Computed values

gallium(III) nitride, silver at the gallium position (AgGa), charge +1, spin 3/2, about C3v symmetry, nucleus: Ga with 4 N at 1.93 to 1.95 Å, 3.24 Å from the atom with the most spin, mean of 6 alike | DD-PBE0 on HSE06 geometries | nuclear quadrupole coupling constant (NQCC) of gallium-69: 9.28 MHz | spin density integrated over the atom's Voronoi cell: 0.000 electrons